Calculated properties

third transition state in the aqueous cleavage of the Si-N bond of Si(NH2)3-N(SiH3)2 (a cluster model of silicon nitride) by HF with HCl, 3 further explicit waters, etchant at 1 mol/L, its parts already together, associative path; at this point: H transfer by B3LYP-D4/C-PCM => Si–N distance to the leaving group 1.740 Å, magnitude of the imaginary frequency ν‡ 337 cm⁻¹
silicon nitride cluster model Si(NH$_2$)(OH)$_2$-N(SiH$_3$)$_2$ in the second intermediate state of its H$_3$PO$_4$-facilitated Si–N hydrolysis in water, 3 further explicit waters, etchant at 1 mol/L, associative path; at this point: adduct by B3LYP-D4/C-PCM => Si–N distance to the leaving group 1.759 Å
second intermediate in the aqueous cleavage of the Si-N bond of Si(NH2)2(OH)-NHSiH3 (a cluster model of silicon nitride) by water (helped by H2PO4⁻), 3 further explicit waters, etchant at 1 mol/L, associative path; at this point: adduct by B3LYP-D4/C-PCM => Si–N distance to the leaving group 1.726 Å
third TS of the aqueous Si(NH$_2$)$_3$-NHSi(CH$_3$)$_3$ + HF reaction (Si-N bond-breaking pathway, cluster model of SiCN), 3 further explicit waters, etchant at 1 mol/L, associative path; at this point: H transfer by B3LYP-D4/C-PCM => Si–N distance to the leaving group 1.883 Å, magnitude of the imaginary frequency ν‡ 1058 cm⁻¹
second intermediate in the aqueous cleavage of the Si-N bond of Si(NH2)2-NH in the ring Si(NH2)2NH(SiH2NH)2 (a cluster model of silicon nitride) by water (helped by H3PO4), 3 further explicit waters, etchant at 1 mol/L, associative path; at this point: adduct by B3LYP-D4/C-PCM => Si–N distance to the leaving group 1.754 Å, Si-O bond length (entering group) 1.662 Å, angle subtended at the central atom by the added group and the leaving group 119 degrees
second reaction intermediate of Si-N bond breaking in the wet etching of SiCN by aqueous HF$_2$⁻ (cluster model Si(CH$_3$)(NH$_2$)$_2$-NHSiH$_3$), 3 further explicit waters, etchant at 1 mol/L, associative path; at this point: adduct by B3LYP-D4/C-PCM => Si–N distance to the leaving group 1.869 Å, Si-F bond length (entering group) 1.739 Å, angle subtended at the central atom by the added group and the leaving group 88 degrees
third intermediate in the aqueous cleavage of the Si-N bond of Si(NH2)2(OH)-NHSiH3 (a cluster model of silicon nitride) by water (helped by NH4⁺), 3 further explicit waters, etchant at 1 mol/L, associative path; at this point: adduct by B3LYP-D4/C-PCM => Si–N distance to the leaving group 2.076 Å
second transition state in the aqueous cleavage of the Si-N bond of Si(OSi(OH)3)(OH)2-NHSiH3 (a cluster model of nitride with silica on it) by HF with H3O⁺, 3 further explicit waters, etchant at 1 mol/L, its parts already together, associative path; at this point: Si-N breaks by B3LYP-D4/C-PCM => Si–N distance to the leaving group 2.476 Å, magnitude of the imaginary frequency ν‡ 156 cm⁻¹
sixth transition state in the aqueous cleavage of the Si-N bond of Si(NH2)2(OH)-NHSiH3 (a cluster model of silicon nitride) by water (helped by H2PO4⁻), 3 further explicit waters, etchant at 1 mol/L, associative path; at this point: H transfer by B3LYP-D4/C-PCM => Si–N distance to the leaving group 1.732 Å, magnitude of the imaginary frequency ν‡ 929 cm⁻¹
the third transition state in the aqueous cleavage of the Si-N bond of Si(NHSiH3)2(OH)-NHSiH3 (a cluster model of silicon nitride) by H3PO4 with H3O⁺, 3 further explicit waters, etchant at 1 mol/L, its parts already together, associative path; at this point: Si-N breaks by B3LYP-D4/C-PCM => Si–N distance to the leaving group 2.682 Å, magnitude of the imaginary frequency ν‡ 88 cm⁻¹
gaseous Si(NiPr2), name: (diisopropylamido)silicon by ωB97X-D3(BJ) => d(Si–N) 1.705 Å
first intermediate on the Si–N cleavage pathway for HF$_2$⁻ attack on the SiN_x model cluster SiF$_3$-NHSiH$_3$ in water, 3 further explicit waters, etchant at 1 mol/L, associative path; at this point: adduct by B3LYP-D4/C-PCM => Si–N distance to the leaving group 1.729 Å